At the r2SCAN meta-GGA level, HfNbTi₂O₈ (Cmmm, #65) shows a magnetic moment of 0.1 μB per atom.

At the MACE-MPA-0 (machine-learned potential) level, MgZrBi₂ (R-3m, #166) shows a lowest optical phonon at the zone centre (negative if imaginary) of 75.79 cm⁻¹.

According to PBE+D3(BJ), TaHf₂S₄Se₂ (P-3m1, #164) (remark: doubtful) has a lattice constant c of 17.59 Å.

According to PBE+D3, anti-Ruddlesden–Popper Ca₄As₂O (I4/mmm, #139) (uniaxially strained by -1% along [001]) has a calculated band gap of 1.1 eV.

According to PW91, Pt2RuIrSi4 (Pm) (at 12 GPa) has a magnetic moment of 0.0 μB per atom.

According to rev-vdW-DF2, SnMoTe₄ (P2/m, #10) has a density of states within about 0.2 eV of the Fermi level of 0.662 states/eV per atom.

According to r²SCAN+rVV10, Rb4PtPdC4 (P-3m1) (+1.5% biaxial strain in the (0001) plane) has a calculated smallest direct gap of 1.353 eV.

At the DFT (PBE) level, La₂FeGaO₆ (R-3, #148) (remark: not the ground state; without LO-TO splitting) shows a highest zone-center phonon of 642 cm⁻¹.

At the MACE-MPA-0+D3(BJ) (machine-learned potential) level, In3GaAlN5 (R3m) shows a shear modulus (Hill average) of 52.43 GPa, a Young's modulus (Hill average) of 138.3 GPa, an elastic constant C11 of 206.4 GPa, an elastic constant C12 of 83.63 GPa, an elastic constant C13 of 75.16 GPa and an elastic constant C33 of 271.1 GPa.

At the DFT (PBEsol) level, α-Co (P6₃/mmc, #194) (biaxial ε∥ = -2%, (0001) plane) shows a magnetic moment of 1.5 μB per atom. In the lab, unstrained Co (P63/mmc) shows a saturation moment per atom of 1.72 μB (bulk).

At the DFT (PBEsol) level, AlInGa₄As₆ (Cm, #8) (biaxial ε∥ = +1.2%, (001) plane) (remark: without LO-TO splitting) shows a highest zone-center phonon of 343 cm⁻¹.

At the DFT (PBE) level, In₂GaNAs₂ (P3m1, #156) (pressurized to 3 GPa) shows a volume of 22 Å³ per atom.

At the DFT (PBE) level, sellaite (MgF₂) (+2% (001) biaxial strain, out-of-plane dimension fixed) shows a calculated smallest direct gap of 6.620 eV. In the lab, unstrained MgF2 (P42/mnm) shows an optical gap of 11.8 eV (single crystal).

According to DFT (PBE), Cs₂LiMnC₆N₆ (Fm-3m, #225) (uniaxially strained by -3% along [110]) (remark: doubtful) has a density of states within about 0.4 eV of the Fermi level of 0.217 states/eV per atom and a spin polarisation near the Fermi level of -99.89 %.

At the DFT (PBE) level, ordered Ge₀.₅Si₀.₅O₂ (P2₁, #4) (uniaxially strained by +2% along [100]) shows an electron effective mass of 0.59 electron masses.

According to r2SCAN meta-GGA, Si₈C₇Ge (Pm, #6) has a formation energy of -0.1 eV per atom.

According to DFT (PBE), Pb₃S₂Se (P-3m1, #164) has a formation energy of -0.5 eV per atom.

According to r2SCAN meta-GGA, Ba2ZrTiO6 (P4/mmm) (+1.5% uniaxial strain along [110]) has an energy relative to the unstrained cell of 2.366 meV/atom and a uniaxial stress, positive in tension of 3.881 GPa.

According to DFT (PBEsol), SrRu₂As₂ (I4/mmm, #139) (uniaxially strained by -3% along [100]) (remark: without LO-TO splitting) has a highest zone-center phonon of 291 cm⁻¹.

At the DFT (PBE) level, Ta₃NbV₂N₆ (P321, #150) (remark: doubtful) shows a density of states within about 0.4 eV of the Fermi level of 0.223 states/eV per atom.

At the DFT (PBE) level, WTiNb₂O₈ (Pm, #6) shows a calculated band gap of 0.0 eV.

At the DFT (PBE) level, rock-salt ZrC (Fm-3m) shows a density of 6.552 g/cm³, a mean distance to the nearest neighbour of 2.356 Å, a lattice constant a of 4.713 Å and a mean distance from the Zr site to its 6 nearest neighbours of 2.356 Å. When it is measured, the density is 6.5 g/cm³ and a = 4.698 Å (B1 (NaCl), MC_x).

At the PET-OMAD-S (machine-learned potential) level, HfSnS₄ (C2/c, #15) shows a bulk modulus of 38 GPa.

At the PBE+D3(BJ) level, TaMoSSe₃ (P3m1, #156) (biaxial ε∥ = +0.5%, (0001) plane) shows a volume of 20 Å³ per atom.